DFT results

1. substrate-free Hf0.5Zr0.5O2 film 6 cation layers thick, cut parallel to the (101) plane of the tetragonal P42/nmc crystal, indexed on a 3.6 × 3.6 × 5.2 Å cell, Hf and Zr in alternate planes, bare, doped with 1 Y for Hf and 1 interstitial H per 45 Å² cell, dopants in the outermost cation layer: LDA on r2SCAN+rVV10 geometries (remark: the same calculation in r2SCAN+rVV10 missed its lab check; the doped film is only metastable with the dopants in the middle) segregation energy ΔE_seg (zero for Y at the film centre, negative = more stable) -2.165 eV per Y
2. substrate-free HfO2 film with a thickness of 6 cation layers, cut parallel to the (010) plane of the polar Pca21 crystal, polar axis c, 2×1 cell, bare, doped with 2 Y for Hf and 1 O vacancy per 53 Å² cell, dopants in the outermost cation layer at the face with the higher vacuum level before doping: PBEsol on r2SCAN+rVV10 geometries (remark: the same calculation in r2SCAN+rVV10 missed its lab check; includes the doped film's leaving its phase with the dopants in the middle) segregation energy ΔE_seg (zero for Y at the film centre, negative = more stable) 0.313 eV per Y